Calculated properties

## Ca3In4Ge2 [P-62m]
DFT (r2SCAN) results
remark: metallic, and in good metals electrons carry most of the heat
B/G ratio: 2.17
longitudinal speed of sound: 3.82 km s⁻¹
transverse sound velocity: 2.04 km s⁻¹
average speed of sound: 2.28 km s⁻¹
Debye temperature: 231 K
minimum lattice thermal conductivity κ_min: 0.51 W m⁻¹ K⁻¹

## HfZr3O8 [P-1]
DFT (r2SCAN) results
B/G ratio: 2.04
longitudinal speed of sound: 6.83 km s⁻¹
transverse sound velocity: 3.72 km s⁻¹
average speed of sound: 4.15 km s⁻¹
Debye temperature: 543 K
minimum lattice thermal conductivity κ_min: 1.5 W m⁻¹ K⁻¹